{"compound": "amorphous InGaZnO4 (cooled at 270 K/ps)", "system": "O atom (bonded to 1 In and 2 Ga; 2.87 Å from the defect) at an O vacancy holding one H (charge +1; as H on metal; the missing O was bonded to 2 In and 1 Ga; nearest metals Ga at 1.5 Å, In at 2.2 Å, In at 2.7 Å, Ga at 3.5 Å and Ga at 3.6 Å)", "method": "HSE06 on r²SCAN geometries", "remark": "such values missed their lab check; a learned potential made the glass", "electric quadrupole coupling constant C_Q of the O-17 nucleus [MHz]": 5.90}